DFT results

Compound; Space group; Theory; Enthalpy of formation [eV/atom]
Cu3 F2 O6 Te2; C2/m, #12; r²SCAN+U+rVV10; -1.16
CaYAuSe3; P21/m; r2SCAN meta-GGA; -1.65
Br2 C1 Lu2; R-3m, #166; r²SCAN+rVV10; -1.55
As3 N1 Ti5; P63/mcm, #193; r2SCAN meta-GGA; -1.21